HfO₆Pb₂Ti in P4/mmm, at 3 GPa
functional: r2SCAN meta-GGA
(V − V0)/V0: -1.574 %

CdSSe₂Zn₂ in P3m1, at 0.5 GPa
functional: GGA-PBEsol
(V − V0)/V0: -0.751 %

BaSnO2S in P4/mmm, at 10 GPa
functional: GGA-PBE
(V − V0)/V0: -8.947 %

GeIn₂MgO₆ in P-6m2, at 2 GPa
functional: DFT-LDA
(V − V0)/V0: -1.132 %

AlAs₃La₂ in P-6m2, at 1.5 GPa
functional: GGA-PBEsol
(V − V0)/V0: -2.130 %

GeHfO₈SiTi in I-4m2, at 10 GPa
functional: GGA-PBEsol
(V − V0)/V0: -4.652 %

Al₄CuPt in P4/mmm, at 4 GPa
functional: GGA-PBE
(V − V0)/V0: -3.487 %

BiKNb₂O₆ in P4/mmm, at 10 GPa
functional: GGA-PBE
(V − V0)/V0: -4.924 %

ordered Ga₀.₅Al₀.₅P in P-4m2, at 1.5 GPa
functional: r2SCAN meta-GGA
(V − V0)/V0: -1.607 %

HfNbNi₂ in P4/mmm, at 3 GPa
functional: GGA-PBEsol
(V − V0)/V0: -1.571 %

wurtzite GaSb in P63mc, at 1 GPa
functional: GGA-PBEsol
(V − V0)/V0: -1.897 %

InAlN2 in P3m1, at 10 GPa
functional: GGA-PBEsol
(V − V0)/V0: -5.380 %